| crystal | space group | system | functional | remark | result |
|---|---|---|---|---|---|
| 4H-carborundum | - | pair made of an As substitutional on Si and an interstitial H atom, 4H polytype, charge +1, spin 1/2, on the quasi-cubic site of Si, about Cs symmetry, nucleus: C with 3 Si at 1.89 to 1.90 Å and 1 As at 1.92 Å, 1.92 Å from the atom with the most spin | HSE06 | this charge is never the stable one | ¹³C isotropic hyperfine parameter a_iso 19.8 MHz; ¹³C anisotropic hyperfine parameter b (A∥ = a + 2b) 7.55 MHz; atomic spin population (Voronoi partitioning) 0.073 electrons; spin-up minus spin-down s occupation in the atom's PAW sphere 0.004 electrons; PAW-sphere p spin population of the atom 0.035 electrons |
| Al2O3 (amorphous, 7.2 surface F per nm²) | - | Ga atom (bonded to 3 C, and to O of the surface) of intact adsorbed GaMe3, surface coverage 0.90 nm⁻² | r²SCAN ΔSCF on r²SCAN+rVV10 geometries | not checked against measurements; one small patch, and a learned potential made the glass; the surface is metastable, as it has a lower form; at best metastable, as a reacted form is lower; a bond of the surface opens | chemical shift of the Ga 2p3/2 binding energy referenced to Ga bonded to 3 C in trimethylgallium (TMG) vapor 0.90 eV; initial-state part of the Ga 2p3/2 shift (relative to Ga bonded to 3 C in gaseous GaMe3) 1.78 eV; final-state (screening) part of the Ga 2p3/2 shift (relative to Ga bonded to 3 C in gaseous GaMe3) -0.88 eV |
| amorphous InGaZnO4 with a low mass density of 5.53 g cm⁻³ | - | 24 Ga atoms, pristine structure from quench run 6 | r2SCAN | not checked against measurements; a learned potential made the glass | standard deviation of the initial-state Ga 1s core-level shift across atoms 0.22 eV; lowest initial-state Ga 1s core-level shift (CLS) with respect to the mean binding energy -0.47 eV; maximum initial-state Ga 1s CLS (site BE minus the atoms' mean BE) 0.37 eV |
| bare C54-TiSi2(001) | - | HfCl4 adsorbed, 1.57 nm² cell | transition-state theory on optB88-vdW//r²SCAN+rVV10 | not checked against measurements; the slab has a lower form | Arrhenius activation energy E_a,des for desorption of the intact molecule, T = 250 °C 3.19 eV; log10 of the molecular desorption rate constant in s⁻¹ at 150 °C -19.9; log10 of the molecular desorption rate constant in s⁻¹ at 250 °C -12.6; log10 of the molecular desorption rate constant in s⁻¹ at 350 °C -7.7; log10 of the molecular desorption rate constant in s⁻¹ at 450 °C -4.2 |
| amorphous HfO2 with 6.7 OH per nm² | - | reaction O-H* + Ru(EtCp)2 → O-Ru(EtCp)* + EtCpH (Ru(EtCp)2 = bis(ethylcyclopentadienyl)ruthenium) at a full inhibitor layer of acetylacetone (enol) (bound by Hacac + OH* → C5H7O2* + H2O; 3.3 per nm²), less one molecule per cell,, 1.19 nm² cell | r²SCAN+rVV10 | not checked against measurements; one patch of a glass that a learned potential made | reaction energy from the separated reactants to the adsorbed products 1.64 eV |
| bixbyite In2O3 | Ia-3 | Al on In's site, charge +1, spin 1/2, on the In site with 6 O at a mean 2.19 Å, about C2 symmetry, nucleus: In with 6 O at 2.16 to 2.33 Å, 2.33 Å from the atom with the most spin, mean of 2 alike | r²SCAN on HSE06 geometries | - | ¹¹⁵In nuclear quadrupole coupling constant 169 MHz; atomic spin population (Voronoi partitioning) -0.004 electrons |
| O vacancy in amorphous Al2O3 stack with Ru(0001) electrodes | - | 9.4 angstrom from the electrode's outer atomic plane at interface no. 1, inside non-crystalline Al2O3, bonding partners 4 Al, 10.5×10¹³ per square centimetre | LAK | one site in one model; includes a wider rearrangement of the stack; a lone defect's would differ; far spins add noise; not checked against measurements | ΔE_f at the gate-electrode Fermi level, O2 molecules as reference 3.91 eV; ΔE(O at this site → O interstitial inside the metal electrode), negative if downhill 4.93 eV; O transfer energy from this site to the nearer interface (negative = favourable) 0.92 eV |
| aqueous-phase deprotonation [In(NH2OH)(H2O)5]³⁺ → [In(NH2OH)(OH)(H2O)4]²⁺ + H⁺ | - | ligand, in any protonation state: hydroxylamine | DLPNO-CCSD(T)/CBS//B3LYP-D4 plus ωB97M-V/SMD solvation with no outer waters and a literature proton hydration energy | the same calculation in ωB97M-V/SMD missed its lab check; the method's mean absolute error on like measurements is 4.4 log units | −log K_a at 25 °C -1.3 |
| methylated amorphous SiO2 (a model of SiOCH), with 2.8 Si-CH3 and 1.4 OH per nm² | - | reaction O-H* + AlHMe2 → O-AlMe2* + H2 (AlHMe2 = hydridodimethylaluminium), 1.45 nm² cell | HSE06-D3(BJ)//r²SCAN+rVV10 | r2SCAN+rVV10 missed its lab check on barriers; one patch of a glass that a learned potential made; the slab may have a lower form | activation energy from the adsorbed state 0.40 eV; transition-state energy referenced to the reactants at infinite separation -0.76 eV |
| reaction CH3C(CH3)O* + O* → CH3C(CH2)O* + OH* on the Ru(0001) surface | - | - | RPBE//rev-vdW-DF2 | not checked against measurements | Δ_rE for separately adsorbed species 0.18 eV |
| Cu3Au-type Pd3Sn | - | - | r²SCAN + Boltzmann transport with electron-phonon scattering | this method missed its lab check | resistivity due to electron-phonon scattering at 295 K 24.1 uOhm cm; EMFP at 295 K (ρλ product / phonon-limited resistivity) 18.8 nm |
| gas-phase reaction BCl3 → BCl2 + Cl | - | - | a collision-limit estimate on r²SCAN-D4//PBE0-D3(BJ) | not checked against measurements | log₁₀ of the upper-bound high-pressure-limit rate coefficient in s⁻¹ at 200 °C -35.6; log₁₀ of the upper-bound high-pressure-limit rate coefficient in s⁻¹ at 300 °C -26.4; log₁₀ of the upper-bound high-pressure-limit rate coefficient in s⁻¹ at 400 °C -19.9 |
| single As_Si defect 2.5 Å beneath the Si-terminated t-WSi2(112) surface | - | - | r²SCAN+rVV10 on rescaled rev-vdW-DF2 geometries | the same calculation in rev-vdW-DF2 missed its lab check on pure metals | substitution energy E_sub with AsH3 gas minus 3/2 H2 as the As reservoir and solid Si as the Si reservoir 0.27 eV; solute segregation energy (zero at the corresponding site 4.4 Å deep, negative where this site is more stable) 0.13 eV |
| gaseous AgCl(CO) | - | name: carbonylchlorosilver | ωB97X-D3(BJ) | - | vibrational zero-point energy 0.230 eV; harmonic wavenumber of the lowest-frequency vibration 68 cm^-1; maximum harmonic vibrational wavenumber 2280 cm^-1 |
| unimolecular decomposition of GaHFCl(g) to GaHCl(g) and F(g) | - | - | PBE0-D3(BJ)//ωB97X-D3(BJ) | not checked against measurements | BDE(0 K) 5.27 eV |
| Si22C22O33H66 supercell representing low-k OSG (SiCOH) with one terminal methyl per Si | - | reaction Si-CH3 + NH3 → Si-NH2 + CH4 of one molecule with one Si-CH3 bond, attack on Si bonded to 3 O and 1 C, cleaving one typical 1.84 Å bond to C that carries 3 H and 1 Si, at 109°, 111° and 113° to that bond | r²SCAN on r²SCAN+rVV10 geometries | barely checked against measurements; the glass is a bond-switching model; other bonds change too; probably about 0.2 eV too low, to judge by coupled cluster on molecules; includes the molecule's move from another atom, where it may react more easily | E_act with respect to the molecule's most favorable state next to the bond 1.90 eV |
| bare W(110) | - | reaction Hf(NMe2)4 → Hf(NMe2)3* + NMe2* (Hf(NMe2)4 = tetrakis(dimethylamido)hafnium) at a full inhibitor layer of butanal (bound by butanal → C4H7O* + ½ H2; 4.0 per nm²), less one molecule per cell,, 1.48 nm² cell, gas at 10 Pa | transition-state theory on optB88-vdW//r²SCAN+rVV10 | not checked against measurements; with estimated vibrations | decadic logarithm of the rate coefficient in s⁻¹ for reaction out of the adsorbed state at 250 °C 3.4 |
| aqueous cleavage of the Ge-O bond of Ge(OH)3-OSiH3 (a cluster model of SiGe's oxide) by two HF | - | 3 more waters included explicitly, 1 mol dm⁻³ etchant with its components already associated, proceeds associatively | LC-ωPBE-D3(BJ)/SMD//B3LYP-D4 | this method missed its lab check | Δ‡G at 25 °C (greatest increase from the reactants or any preceding local minimum) 51.9 kJ mol⁻¹; decadic logarithm of the Eyring–Polanyi rate per bond in s⁻¹ at 25 °C with the pre-formed etchant complex at 1 mol dm⁻³ 3.7 |
| the aqueous cleavage of the Si-Ge bond of Si(OH)3-GeH3 (a cluster model of SiGe) by OH⁻ | - | 3 further explicit waters, etchant at 1 mol/L, associative path | ωB97M-V/SMD//B3LYP-D4 | this method missed its lab check | Gibbs free energy change from the separated reactants to the product complex at 25 °C -106.1 kJ mol⁻¹ |
| gas-phase dissociation Ta(NtBu)(NH2)2⁻ → Ta(NH2)2⁻ + NtBu | - | - | ωB97M-V//ωB97X-D3(BJ) | not checked against measurements | D(0 K) 6.19 eV |
| a-In–Ga–Zn–O with cation ratio In:Ga:Zn = 4:2:3 | - | Zn atom (bonded to 4 O; 3.57 Å from the defect) at interstitial H (charge +1; as a hydroxyl; nearest metals Ga at 2.4 Å, Zn at 2.5 Å, In at 2.5 Å, Zn at 2.7 Å and In at 2.7 Å) | r2SCAN | not checked against measurements; a learned potential made the glass; without the cell's charged background, about 0.2 eV higher per unit of positive charge; with the core hole its sign may differ | initial-state ΔBE(Zn 1s) vs. the Zn mean in the defect-free film 0.19 eV; defect-induced initial-state shift in the Zn 1s binding energy of the same atom 0.02 eV |
| amorphous In-Ga-Zn oxide (In:Ga:Zn = 2:2:1) | - | O atom (bonded to 2 In and 2 Ga; 3.96 Å from the defect) at interstitial H (charge -1; as H on metal; nearest metals Ga at 1.7 Å, Zn at 1.8 Å, Zn at 2.7 Å, Ga at 3.0 Å and Ga at 3.1 Å) | LAK on r²SCAN geometries | such values missed their lab check; a learned potential made the glass; usually not the lowest form at this charge | nuclear quadrupole coupling constant C_Q of ¹⁷O -2.24 MHz |
| excess Sc atom in non-crystalline Si3N4 | - | charge state q = +1, electron chemical potential at midgap, average over the cells' most stable sites | r²SCAN+rVV10 on r²SCAN geometries | not checked against measurements; a learned potential made the glass; the guest binds to a flaw of the glass in some cells; the glass settled further in some cells | solution energy with respect to elemental bulk Sc -2.12 eV; solution energy (atomic Sc reference) -6.32 eV |
| In2O3 (Ia-3) with Sn on 6.25% of the In sites (1.9×10²¹ cm⁻³) | - | periodic array of neutral dopants, site beside 6 O, at the undoped r2SCAN lattice, site symmetry -3, no spin-orbit coupling | r2SCAN | the same calculation in HSE06 missed its lab check; another form is close in energy, and other methods may prefer it | calculated change in E_g on adding as many electrons to the undoped host in jellium -0.041 eV; increase in the absorption threshold energy on adding the same number of electrons to the undoped host in jellium 1.685 eV; conductivity effective mass of the undoped host with an equal electron concentration in jellium 0.462 mₑ; unscreened plasma energy ħω_p of the undoped host at the same electron density in jellium 2.39 eV |